DFT results

r²SCAN run on Ni₄CoO₄(PO₄) (I4̄m2, tetragonal) finished: density = 5.56 g/cm^3, cohesive energy = 5.00 eV/atom
GGA-PBE run on MgAs2O6 (P42/mnm) finished: density = 5.07 g/cm^3, ΔE vs. competing phases = 121 meV/atom, cohesive energy = 4.36 eV/atom
r²SCAN run on Cd₄MnS₅ (R3m, rhombohedral) finished: density = 4.49 g/cm^3, ΔE vs. competing phases = 12 meV/atom, cohesive energy = 3.09 eV/atom
r²SCAN run on Y₃Pd₂ (R3̄, rhombohedral) finished: density = 6.50 g/cm^3, ΔE vs. competing phases = 10 meV/atom, cohesive energy = 4.84 eV/atom, density of states at the Fermi level = 1.03 per eV per atom